HSE06 on r²SCAN+rVV10 geometries gives wurtzite Al₀.₆₇Sc₀.₃₃N alloyed with Mg and Si at 8.33% and 8.33% of the cation sites, respectively (stress-free, one quasi-random Al24Sc16Si4Mg4N48 cell, uniform polarization reversal through the layered hexagonal structure) a computed energy gap (at the transition state) of 2.79 eV.
r²SCAN on HSE06 geometries gives Sc on Al's site next to interstitial H in wurtzite AlN (space group P63mc) (charge 0, spin 1/2, about Cs symmetry, nucleus: Sc with 1 H at 2.03 Å and 4 N at 2.05 to 2.11 Å, part of the defect, 2.03 Å from the atom with the most spin) (remark: transition-metal guests' couplings missed their lab check; this charge is never the stable one) an isotropic ⁴⁵Sc hyperfine coupling constant A_iso of -8.50 MHz and a ⁴⁵Sc dipolar hyperfine coupling constant T (A∥ = a_iso + 2T) of 12.5 MHz.
transition-state theory on RPBE//r²SCAN+rVV10 predicts that the etch step (*NH)(*O)Si(OH)2 + H2O(g) → (*NH)Si(OH)3 + *OH (H2O breaking the Si-O back bond, with a neighbouring group of the surface as the proton's relay; once the site has reacted with 1 H2O) on amorphous Si₂N₂O with NH₂, OH and NH surface densities of 1.7, 3.4 and 3.4 nm⁻², respectively (at the Si that starts bonded to O at 1.62, O at 1.63, O at 1.66 and N at 1.71 Å, whose 1.66 Å bond breaks, 1.18 nm² cell) (remark: r2SCAN+rVV10 missed its lab check on barriers; its edge-sharing tetrahedra may be unusually reactive; one patch of a glass that a learned potential made; one site of one small amorphous model; the surface is metastable, as it has a lower form) has a log10 of the forward rate per vacant site (s⁻¹) from the gas at a reactant partial pressure of 1 Torr and 250 °C of -15.9, a log10 of the forward rate per vacant site (s⁻¹) from the gas at a reactant partial pressure of 1 Torr and 600 °C of -8.8, a common logarithm of the rate coefficient in s⁻¹ for crossing the barrier from the adsorbed state at 25 °C of -24.7, a common logarithm of the rate coefficient in s⁻¹ for crossing the barrier from the adsorbed state at 250 °C of -9.0 and a common logarithm of the rate coefficient in s⁻¹ for crossing the barrier from the adsorbed state at 600 °C of -0.7.
HISS gives the Cl_C–Fᵢ center in 4H-silicon carbide (on the quasi-cubic site of C, net spin 0 μB at charge +2 and 1 μB at charge +1) (remark: such values missed their lab check) a ΔE_rel at q = +2, initial geometry q = +1 of 0.79 eV, a Huang–Rhys factor S for relaxation in charge state +2 from the geometry of charge state +1 of 15, an accepting-mode phonon energy ħΩ for charge state +2, along the +2/+1 configuration coordinate of 50 meV, a ΔE_rel at q = +1, initial geometry q = +2 of 0.45 eV, a Huang–Rhys factor S for relaxation in charge state +1 from the geometry of charge state +2 of 9.1 and an accepting-mode phonon energy ħΩ for charge state +1, along the +2/+1 configuration coordinate of 43 meV.
rev-vdW-DF2 gives the reaction HI* → H* + I* on Mo(110) precovered with 2.3 (Cp) per nm² (1.75 nm² cell) (remark: this method missed its lab check on clean surfaces' barriers; the saddle is mainly another motion than the bond's breaking) a reaction barrier measured from the adsorbed reactant of 0.05 eV and a transition-state energy relative to the separately adsorbed products of 2.59 eV.
r²SCAN+rVV10 predicts that thiophene adsorbed on Si(111), with one H on each top Si atom (coverage 0.87 per nm², intact) (remark: not checked against measurements) has an adsorption energy E_ads (negative = exothermic) of -0.30 eV.
r²SCAN on HSE06 geometries gives the O_P–Te_P center in cubic gallium phosphide (charge +1, spin 1/2, about C1 symmetry, nucleus: Ga with 3 P at 2.36 to 2.37 Å, with the most spin) (remark: this charge is never the stable one) an integrated spin magnetization in the atom's Voronoi volume of 0.381 electrons.
transition-state theory on RPBE with r²SCAN+rVV10's prefactor predicts that a lone Au ad-atom on Al(100) (remark: the same calculation in r2SCAN+rVV10 missed its lab check on barriers; the prefactor is assumed, and may be tenfold off) has a rate constant kex(25 °C) per path for exchange with a surface atom of 240000 s⁻¹, a rate constant kex(100 °C) per path for exchange with a surface atom of 6.4e+06 s⁻¹, a rate constant kex(250 °C) per path for exchange with a surface atom of 2.7e+08 s⁻¹ and a rate constant kex(400 °C) per path for exchange with a surface atom of 2.2e+09 s⁻¹.
transition-state theory on rev-vdW-DF2//r²SCAN+rVV10 gives the reaction S-H* + SiH3(NiPr2) → S-SiH3* + HNiPr2 (first ligand exchange) on zinc-blende ZnS(110) with 1 ML H₂S relative to surface Zn, 1/3 ML of it dissociated into SH and H (1.22 nm² cell) (remark: r2SCAN+rVV10 missed its lab check on barriers; a barrierless path may exist; a lower path may exist; the products lie above the transition state; the reference surface relaxed to a lower form) a log10 of the rate coefficient in s⁻¹ for crossing the barrier out of the adsorbed state at 100 °C of 7.0, a log10 of the rate coefficient in s⁻¹ for crossing the barrier out of the adsorbed state at 200 °C of 8.0, a log10 of the rate coefficient in s⁻¹ for crossing the barrier out of the adsorbed state at 300 °C of 8.7 and a log10 of the rate coefficient in s⁻¹ for crossing the barrier out of the adsorbed state at 400 °C of 9.2.
HSE06 on r²SCAN geometries gives Br-doped wurtzite CdSe (P6₃mc) with Br on 2.78% of the Se sites (4.9×10²⁰ cm⁻³) (periodic array of neutral dopants, at the undoped r2SCAN+rVV10 lattice, no spin-orbit coupling) (remark: not checked against measurements) a Fermi level relative to the conduction band minimum of 1.106 eV.
r²SCAN ΔSCF on r²SCAN+rVV10 geometries predicts that a Si atom (bonded to 3 H and N, and to 2 O of the surface) of intact adsorbed trisilylamine on (1̄11)-oriented monoclinic ZrO₂ after surface hydroxylation (4.5 × 10¹⁴ OH/cm² in bridging sites) (coverage 0.75 per nm²) (remark: its lab check passed, but had no case like this) has a Si 2p3/2 binding energy (referenced to the vacuum level of the adsorbate-free surface, calibrated to one measured line) of 105.55 eV.
r²SCAN+rVV10//rev-vdW-DF2 gives the reaction Ru(EtCp)(dmpd)* → Ru(dmpd)* + (EtCp)* on Ru(0001) precovered with 1.3 dmpd per nm² (1.59 nm² cell, dmpd: 2,4-dimethylpentadienyl) (remark: the same calculation in rev-vdW-DF2 missed its lab check on clean surfaces' barriers; the path may rise further; a lower path may have been missed; only an estimate, as no saddle converged) a reaction barrier measured from the adsorbed reactant of 2.22 eV and an apparent activation barrier, referenced to the gas-phase reactant of 0.74 eV.
RPBE on rescaled rev-vdW-DF2 geometries gives sulfur outdiffusion at silicon-terminated tetragonal WSi₂(112) (1.2 S atoms/nm², from its most stable site 2.15 to 4.3 Å deep to that up to 2.15 Å deep) (remark: not checked against measurements; metastable, as a structure with a displaced host atom lies over 1 eV lower; a lower route may have been missed; the saddle leads to a state with a displaced host atom; not the effective barrier, as the route passes a lower minimum that would trap the atom) a saddle-point energy relative to the initial site, ZPE not included of 0.58 eV.
r²SCAN + defect scattering theory gives interstitial N next to a vacancy of W in W5Si3 (space group I4/mcm) (vacancy on the 16k W site, in a hole beside the vacant site) (remark: not checked against measurements; spin-orbit coupling would change it) a direction-averaged residual resistivity per atomic percent in the dilute limit of 59.8 μΩ cm per at.%, an a-axis residual resistivity per atomic percent in the dilute limit of 59.1 μΩ cm per at.% and a dilute-limit defect resistivity per at.% for current along c of 61.0 μΩ cm per at.%.
HSE06 ΔSCF on r²SCAN+rVV10 geometries gives a C atom (bonded to 3 H and C; 2.0 Å above the adsorbate-free surface's top heavy atom; one of 2 alike) of intact adsorbed AlEt3 on adsorbate-free β-Si₃N₄(0001) (coverage 0.67 per nm²) (remark: its lab check passed, but had no case like this; the surface is metastable, as it has a lower form; at best metastable, as a reacted form is lower) a C 1s binding energy (referenced to the vacuum level of the adsorbate-free surface, calibrated to one measured line) of 290.93 eV.
r²SCAN+rVV10 gives the band of the Mo-O stretch of O bonded to Mo and Si (mixed with the Si-O stretch of O bonded to Mo and Si; one mode per cell) at the reacting site after the step O-MoCl4* + AlMe3 → O-MoMeCl3* + AlMe2Cl (earlier: MoCl5 binds at O-H and loses Cl as HCl) on α-cristobalite SiO2(101) with 4.9 single silanols per nm² (1.6 nm² cell) (remark: not checked against measurements; the product may have lower forms) an infrared intensity per cell for polarization perpendicular to the surface of 400 km/mol.